Computed values

Ta2Mo5 (space group I4/mmm) was studied in PBEsol, where its min. optical phonon freq. at Γ (imag. as negative) equals 76.49 1/cm.
Within PET-MAD-S 1.6 (machine-learned potential), Hg4ZnSe2Te3 (space group Imm2, No. 44) is found to have a min. optical phonon freq. at Γ (imag. as negative) of 16.59 1/cm.
Within MACE-MPA-0 (machine-learned potential), AgGaSTe (space group Cc, No. 9) is found to have a min. optical phonon freq. at Γ (imag. as negative) of 33.79 1/cm.
HfZr2TiN4 (space group P4mm, No. 99) was studied in PBEsol, where its min. optical phonon freq. at Γ (imag. as negative) equals 120.4 1/cm.